DFT results

Bi2Te2Se (P2_1/m) / DFT-HSE06 / mean atomic volume: 33.7 Å3/atom
CrZr10Sb4As (C2), neutral As-on-Sb antisite (As(Sb)), 32-site supercell, all Δμ = 0 relative to the elemental phases / r2SCAN+SOC (remark: doubtful: it includes the strain energy of another functional's geometry) / energy of formation: -0.46 eV
MoWZrN2 (010) surface (Cc), 5.2 Å thick / DFT-PBEsol / WF: 3.43 eV
CoZnMg2F8 (P-1) / DFT-PBEsol / mean atomic volume: 11.2 Å3/atom
MoSiC2 (P-4m2), Cr substituting for Mo, 12.5% Cr / DFT-PBEsol / average DOS within approximately ±0.4 eV of the Fermi level: 0.612 states/eV per atom / DOS spin polarization near EF: -1.03 % / net spin magnetization integrated over the cell: 1.751 μB / maximum spin magnetic moment on a single atom: 1.773 μB
LaScO3 (P21/m) / TASK (remark: doubtful) / reciprocal of the direction-averaged inverse hole effective mass: 2.041 m_e
Rb2P3 (Fmmm), neutral H interstitial, 30-atom cell / AM05 / net spin magnetization integrated over the cell: 1 μB / maximum spin magnetic moment on a single atom: 0.095 μB
ZnSr2O2I2 (I4/mmm), two-dimensional crystal, 3-layer slab / EV93 / calculated minimum direct band gap: 3.233 eV
RbAg2AuSe2 (C2/m) / vdW-DF (remark: doubtful: it relaxed to a cell whose proportions differ from the given one's by over 8%) / enthalpy of formation: -0.47 eV/atom
Al5Co (P-3m1) / v2-sregTM / average DOS within approximately ±0.2 eV of the Fermi level: 0.429 states/eV per atom / DOS spin polarization near EF: -22.16 % / maximum spin magnetic moment on a single atom: 0.726 μB
CrMoCN (P3m1), (11-20) surface, 4.2 Å film / DFT-HSE06 / average DOS within approximately ±0.2 eV of the Fermi level: 0.400 states/eV per atom
AuZr2B2 (Cmmm) / r2SCAN+D3(BJ)-ATM / average DOS within approximately ±0.4 eV of the Fermi level: 0.447 states/eV per atom